triclinic Ta₄₉Si₁₅ in P1, no. 1 / r²SCAN / mean atomic volume 16.9 Å³/atom
tetragonal Zr₂ZnGa₅ in I4/mmm, no. 139 / r²SCAN / E_f -0.52 eV/atom